Calculated properties

gaseous Mo(CO)2(PF3), name: dicarbonyl(trifluorophosphine)molybdenum by G0W0@ωB97X-D3(BJ)//ωB97X-D3(BJ) (remark: not checked against measurements) -> ionization energy of occupied level 7, counted from the highest, degenerate levels grouped 14.9 eV, ionization energy of occupied level 8, counted from the highest, degenerate levels grouped 15.2 eV, ionization energy of occupied level 9, counted from the highest, degenerate levels grouped 15.3 eV, ionization energy of occupied level 10, counted from the highest, degenerate levels grouped 15.5 eV, ionization energy of occupied level 11, counted from the highest, degenerate levels grouped 16.8 eV, ionization energy of occupied level 12, counted from the highest, degenerate levels grouped 17.9 eV
clean Si(111)-2×2 with adatoms, reaction Si3H8(g) → SiH(SiH3)2* + H* (dissociative adsorption; SiH(SiH3)2 goes to the Si adatom and H to the Si rest atom) at an adatom and the nearest rest atom (bare Si and bare Si), slab area 1.54 nm² per cell by r2SCAN+rVV10 -> ZPE correction to the activation energy relative to the adsorbed state -0.07 eV, ZPE(TS) − ZPE(separated reactants) -0.07 eV, zero-point correction to the adsorption energy of the unreacted molecule 0.00 eV, ZPVE correction to the reaction energy from separated reactants to the product 0.05 eV
N vacancy decorated with 2 H atoms in the interfacial region of Al₂O₃ on Al₀.₂₅Ga₀.₇₅N(0001), 1.5 Å from the Al₂O₃/Ga-face Al₀.₂₅Ga₀.₇₅N(0001) interface (interface 1), on the Al₀.₂₅Ga₀.₇₅N side by DFT-HSE06 (remark: one site in one model; a metastable level; its depth differs with its charge; this method missed its lab check) -> E(+3/+2) − EV, with EV of Al₀.₂₅Ga₀.₇₅N 2.63 eV, E(+2/+1) − EV, with EV of Al₀.₂₅Ga₀.₇₅N 1.67 eV
amorphous In-Ga-Zn oxide (In:Ga:Zn = 1:1:2), O atom (bonded to 1 Ga and 2 Zn; to 1 In, 1 Ga and 2 Zn without the defect; 2.80 Å from the defect) at an O vacancy (charge 0; the missing O was bonded to 1 In and 2 Zn; nearest metals Zn at 1.9 Å, Zn at 2.0 Å, Ga at 2.7 Å, In at 2.7 Å and Zn at 3.5 Å) by HSE06 on r2SCAN geometries (remark: such values missed their lab check; a learned potential made the glass) -> C_Q(¹⁷O) 3.93 MHz
m-HfO₂, La_Hf-Nb_Hf pair, charge -1, spin 1/2, about C1 symmetry, nucleus: La with 7 O at 2.25 to 2.44 Å, part of the defect, 3.34 Å from the atom with the most spin by DFT-HSE06 (remark: hardly checked against measurements for such a metal; the isotropic part lacks core polarization) -> isotropic HFCC for lanthanum-139 2.01 MHz, b(¹³⁹La) (A∥ = a_iso + 2b) 0.52 MHz
GaAs, Be_Ga-Sn_Ga pair, charge 0, Cs symmetry, local vibrational mode: the 2nd highest of 3 by DFT-r2SCAN -> mode kinetic energy fraction on the defect Be 0.93, proportion of the vibrational mode's kinetic energy carried by an As neighbour 2.29 Å away from the Be of the defect (greater share of 2 such neighbours) 0.03, KE(As)/KE(mode) for As at 2.29 Å from defect Be (lower ratio of 2 such atoms) 0.03, angular deviation from ⟨110⟩ of the motion of the beryllium atom in the defect 1 deg
hexagonal La₂O₃ in P3̄m1, No. 164, F_O-Si_La pair, charge 0, at a 4-fold site of O, C1 but nearly Cs symmetry, local vibrational mode: the highest of 2 by DFT-r2SCAN (remark: its lab check passed, but had no case like this) -> harmonic wavenumber 669 1/cm, wavenumber ν̃ in the harmonic approximation (Si-30 replacing Si-28 on the defect's Si site) 663 1/cm
SiHMe3 adsorbed on bare Cu2O(111), coverage 0.81 per nm², reacted: split into SiC3H9 (on O) and OH (with O from the surface, unbound), 1 Si-H bond opened by r2SCAN+rVV10 (remark: not checked against measurements; other products may be lower) -> reactive adsorption energy from the gas (negative if exothermic) -2.35 eV
reaction Ni(Me-amd)2* → Ni(Me-amd)* + Me-amd* on Al-terminated Ni2Al3(10-11), Me-amd: N,N'-dimethylacetamidinate by optB88-vdW//rev-vdW-DF2 (remark: the same calculation in rev-vdW-DF2 missed its lab check; no saddle, as the path falls straight to the products) -> energy of the highest point on the proposed path relative to the adsorbed reactant 0.08 eV, barrier along the proposed path, relative to the gas-phase reactant -5.47 eV
Zn on S's site in free-standing monolayer 2H-MoS2 by dielectric-dependent range-separated hybrid r2SCAN -> favored charge state with the Fermi energy at the gap centre 0.00 e, stable charge state, max. 1 e, smallest stable q (signed) -1 e
amorphous ternary oxide containing gallium and zinc in a mole ratio of 1 to 1, O atom (bonded to 2 Ga and 1 Zn; 2.16 Å from the defect) at interstitial H (charge +1; as a hydroxyl; nearest metals Ga at 2.4 Å, Zn at 2.6 Å, Ga at 2.7 Å, Zn at 2.9 Å and Ga at 3.1 Å) by DFT-r2SCAN (remark: not checked against measurements; a learned potential made the glass; without the cell's charged background, about 0.2 eV higher per unit of positive charge; with the core hole its sign may differ) -> initial-state chemical shift of the O 1s binding energy from its mean in the defect-free film -0.02 eV, O 1s BE shift (initial state only, same atom, defective minus pristine) 0.20 eV
aqueous conversion of [Y(C2H7O7P2)(H2O)6]²⁺ (square antiprismatic, singlet, ligand bound by 2 phosphoryl O, protonated at alcohol O and phosphoryl O ×3) to [Y(C2H7O7P2)(H2O)8]²⁺ (capped square antiprismatic, singlet, ligand bound by 1 phosphoryl O, protonated at alcohol O and phosphoryl O ×3), balanced by liquid water; ligand, in any protonation state: 1-hydroxyethane-1,1-diphosphonate by ωB97M-V/SMD//B3LYP-D4 with no outer waters (remark: not checked against measurements) -> ΔG° at 25 °C 29.0 kJ/mol
elementary step MoOCl₄(ads) + SiCl₃(ads) → MoOCl₃(ads) + SiCl₄(ads) on Mo/Si-terminated tetragonal MoSi₂(110) by optB88-vdW//rev-vdW-DF2 (remark: the same calculation in rev-vdW-DF2 missed its lab check) -> activation energy Ea (reference: reactants adsorbed separately) 0.57 eV
sapphire (Al₂O₃), Ca_Al-Cuᵢ pair, charge -1, spin 1/2, about C3 symmetry, nucleus: O with 4 Al at 1.85 to 1.99 Å, 3.45 Å from the atom with the most spin, mean of 3 alike by DD-PBE0 on HSE06 geometries (remark: this charge is never the stable one) -> isotropic hyperfine interaction with the oxygen-17 nucleus -4.85 MHz, ¹⁷O dipolar hyperfine coupling T (A∥ = a_iso + 2T) -0.45 MHz, ¹⁷O quadrupole coupling constant 2.63 MHz, atomic spin population (Voronoi partitioning) 0.004 electrons
SiO₂ on InGaZnO₄ (both amorphous), O atom (bonded to 1 Ga at 1.94 Å and 3 Zn at 1.98 to 2.09 Å; 2.9 Å from the defect's centre; 2.2 Å into the amorphous InGaZnO4 from the interface) at interstitial O (charge -2; 1.8 Å into the amorphous InGaZnO4 from the interface) in a stack by PBEsol ΔSCF on HSE06 geometries (remark: atoms' shifts narrowly missed their lab check; one small model of the interface; includes a wider rearrangement of the stack) -> change in the same atom's O 1s binding energy on introducing the defect -0.43 eV, O 1s ΔBE, initial-state part (with defect minus without, same atom) -0.49 eV, core-hole screening contribution to the O 1s shift with respect to the same atom in the absence of the defect 0.06 eV
monoclinic Hf₀.₅Zr₀.₅O₂ of space group P21/c doped with Sc at a 3.12% cation-site fraction and F at a 1.56% anion-site fraction, unstressed, disorder represented by a single Zr₁₆Hf₁₅ScO₆₃F quasirandom cell by r2SCAN+rVV10 (remark: not checked against measurements) -> direction-averaged optical permittivity 4.70
orthorhombic IrSi in Pnma, No. 62, interstitial Ta diffusion, cell setting with b < a < c by DFT-r2SCAN -> Bader charge on Ta at the saddle point 1.60 e, magnetic moment of Ta at the transition state 0 μ_B, relaxation volume at the saddle point 24.6 Å^3, minimum Ta-Ir distance at the transition state 2.43 Å, minimum Ta-Si distance at the transition state 2.49 Å
amorphous In-Ga-Zn oxide (In:Ga:Zn = 1:3:2), O vacancy holding one H (charge 0; as H on metal; the missing O was bonded to 2 Ga and 1 Zn; nearest metals Ga at 2.0 Å, Zn at 2.0 Å, Ga at 2.1 Å, Ga at 3.4 Å and Zn at 3.9 Å) by HSE06 on r2SCAN geometries (remark: not checked against measurements; a learned potential made the glass; this form is never the stable one in HSE06) -> In, Ga and H hyperfine-induced ESR width (SD of the full spectrum about its centre) 160.5 mT, standard deviation σ of the entire In, Ga and H hyperfine pattern in ESR after removing the nucleus with the largest contribution 18.7 mT, spin-density participation ratio normalised to a cell of about 170 atoms 0.016
gaseous InHMeCl, name: chlorohydrido(methyl)indium by binary-encounter-Bethe (BEB) theory on G0W0 levels//ωB97X-D3(BJ) (remark: not checked against measurements) -> total cross section for ionization by electron impact at 12 eV 0.458 Å², total cross section for ionization by electron impact at 15 eV 1.97 Å², total cross section for ionization by electron impact at 20 eV 4.71 Å², total cross section for ionization by electron impact at 30 eV 8.22 Å², total cross section for ionization by electron impact at 50 eV 11.0 Å², total cross section for ionization by electron impact at 70 eV 11.5 Å²
zinc-blende GaP, substitutional technetium on the gallium site, charge 0, atom: Ga with 4 P at 2.36 to 2.38 Å, 3.9 Å from the defect by r2SCAN ΔSCF (remark: such values missed their lab check, which had only other elements; one k-point can split like atoms by about 0.3 eV) -> Ga 2p binding energy shift with respect to the pristine bulk -0.11 eV, initial-state contribution to the Ga 2p core-level shift relative to the perfect crystal -0.04 eV, final-state relaxation contribution to the Ga 2p BE shift from the perfect-lattice value -0.07 eV
Mo(110), with half a layer of O in threefold hollows (2×1), O atom (in C4H9O; bonded to C, and to 2 Mo of the surface) of reacted Hf(OtBu)4 (split into C12H27HfO3 (on O) and C4H9O (on Mo)), coverage 0.55 per nm² by r2SCAN ΔSCF on r2SCAN+rVV10 geometries (remark: its lab check passed, but had no case like this; other products may be lower) -> O 1s BE (vs. EF, one-point calibration to experiment) 530.76 eV
In-As bond oxidation in an aqueous medium with H₂O₂ as the oxidizing agent (InAs represented by an In(OH)₂(H₂O)-AsH₂ cluster), 4 additional explicit water molecules, 1 M etchant, stepwise oxidation by LC-ωPBE-D3(BJ)/SMD//B3LYP-D4 (remark: this method missed its lab check; includes the metal's uptake of water; the metal may hold too few waters) -> Gibbs free energy of association of the separated reactants into the reactant complex at 25 °C -21.6 kJ/mol, Gibbs energy of the first transition state relative to the separated reactants, As-O forms, O-O breaks and 2 H transfers, 25 °C 118.2 kJ/mol, first-intermediate Gibbs energy relative to separated reactants, bond unbroken and no new group apart from water on the metal after oxidant splitting at 25 °C -266.4 kJ/mol, Gibbs free energy of TS2 (2 H transfers) relative to the separated reactants at 25 °C -257.6 kJ/mol, free energy of the second intermediate with respect to the isolated reactants (bond unbroken, oxidant already split, no added non-aqua ligand on the metal), 25 °C -285.1 kJ/mol, G(product complex) − G(separated reactants) at 25 °C -287.5 kJ/mol
Al in Fm-3m, Mn-H pair (Mn on Al's site and interstitial H), 108-site supercell, 3.35 Å apart, sharing 2 host neighbours, H beside 4 Al by PBEsol on rescaled r2SCAN geometries (remark: not checked against measurements) -> binding energy (positive for attraction) 0.043 eV
beta-Ga₂O₃, Li_Ga-Li_Ga pair, charge -1, spin 1/2, on the Ga site with 4 O at a mean 1.84 Å and the Ga site with 4 O at a mean 1.84 Å, about C2 symmetry, nucleus: Ga with 6 O at 1.92 to 2.11 Å, 4.46 Å from the atom with the most spin, mean of 2 alike by PBEsol on HSE06 geometries (remark: the isotropic part lacks core polarization) -> isotropic hf interaction constant a of ⁶⁹Ga -1.92 MHz, dipolar hyperfine coupling T(⁶⁹Ga) (A∥ = A_iso + 2T) 0.15 MHz
the reaction AlH(CH3)2* → Al(CH3)2* + H* on Al-terminated γ-TiAl(110) precovered with 7.3 Br per nm², 1.37 nm² cell by optB88-vdW//rev-vdW-DF2 (remark: the same calculation in rev-vdW-DF2 missed its lab check on clean surfaces' barriers; the layer has a lower arrangement that the search missed; the barrier may be too high, as the path starts above the reactants' lowest state; the saddle has no imaginary mode on a rigid slab; the surface itself rearranges; may include a further rebuilding of the surface; any barrier to entering the layer is left out) -> transition-state energy relative to the gas-phase reactant -0.51 eV
single tungsten adatom on Cu(100) whose surface layer is a quarter Mg by RPBE (remark: the same calculation in r2SCAN+rVV10 missed its lab check on metal adatoms; the adatom is metastable, as it's lower once it enters or rearranges the surface; functionals disagree on its spin; the added element's arrangement is assumed) -> ΔE_ads from the free atom (negative = exothermic) -2.937 eV
cubic Y2O3 in Ia-3, Ge on Y's site next to Ge on Y's site, charge +1, spin 1/2, on the Y site with 6 O at a mean 2.28 Å and the Y site with 6 O at a mean 2.28 Å, about C1 symmetry, nucleus: Y with 6 O at 2.22 to 2.48 Å, 3.69 Å from the atom with the most spin by r2SCAN on HSE06 geometries (remark: this charge is never the stable one) -> atomic spin population (Voronoi partitioning) 0.007 electrons
gaseous B2Br4, name: diboron tetrabromide by G0W0@ωB97X-D3(BJ)//ωB97X-D3(BJ) -> ionization energy of occupied level 1, counted from the highest, degenerate levels grouped 10.2 eV, ionization energy of occupied level 2, counted from the highest, degenerate levels grouped 11.0 eV, ionization energy of occupied level 3, counted from the highest, degenerate levels grouped 11.3 eV, ionization energy of occupied level 4, counted from the highest, degenerate levels grouped 11.8 eV, ionization energy of occupied level 5, counted from the highest, degenerate levels grouped 12.3 eV, ionization energy of occupied level 6, counted from the highest, degenerate levels grouped 13.9 eV
loss of cyclo[CH₂CHCHCHCHCH] from adsorbed Ru(cyclo[CH₂CHCHCHCHCH]), leaving adsorbed Ru and adsorbed cyclo[CH₂CHCHCHCHCH], on ruthenium(101̄5) covered beforehand with 11.8 O per nm², cell cross-section 1.35 nm^2 by optB88-vdW//rev-vdW-DF2 (remark: the same calculation in rev-vdW-DF2 missed its lab check on clean surfaces' barriers; the layer rearranges into a higher form than its reference, and a lower one may exist; an adsorbed state may be short-lived; the barrier may be too high, as the path starts above the reactants' lowest state; the search may have missed a lower arrangement of the layer; a lower path may have been missed; only an estimate, as no saddle converged) -> reverse barrier height, Eb,rev, from products at infinite separation on the surface 1.48 eV
Si₀.₅Ge₀.₅(100)-(2×1), with one Cl on each dimer atom, etch step (*Si)SiCl3 + H(g) → *Si• + SiHCl3(g) (H• breaking the last Si-Si back bond; once the site has reacted with 2 Cl2), initial bond lengths of one Si at the site: Si–Cl 2.05, 2.06 and 2.06 Å, Si–Si 2.46 Å, 1.22 nm² surface cell by r2SCAN+rVV10 (remark: includes the strain of a crowded layer; one random arrangement of the alloy; the saddle covers only part of the step) -> Si-H separation at the saddle point (bond formed in the reaction) 1.96 Å, Si···Si separation in the transition state, a bond that is broken 2.47 Å, lower-bound estimate of the imaginary harmonic frequency at the transition state 291 1/cm
the third intermediate in the aqueous cleavage of the Ti-O bond of TiF3-OSi(OH)3 (a cluster model of a silicate of Ti) by H2O2 (keeping its O-O bond), 3 further explicit waters, etchant at 1 mol/L, a path on which the metal first binds the new group; at this point: with the bond whole and a new group other than water on the metal by B3LYP-D4/C-PCM -> length of the Ti–O bond to the leaving group 2.222 Å
amorphous phase of InGaZnO₄ (270 K/ps quench), O atom (of a hydroxyl; neighbours Ga at 1.92 Å (which has 4 O), Zn at 2.17 Å (4 O), In at 2.19 Å (6 O); H at 0.989 Å; 0.99 Å from the defect) at interstitial H (charge +1; as a hydroxyl; nearest metals Ga at 2.4 Å, Zn at 2.6 Å, Ga at 2.6 Å, In at 2.7 Å and In at 2.7 Å) by r2SCAN with half a core hole (remark: such values missed their lab check; a learned potential made the glass) -> ΔE_onset (O K-edge XAS, relative to the same atom without the defect) 2.36 eV, ΔE_centroid (O K-edge XAS, relative to the same atom without the defect) 1.43 eV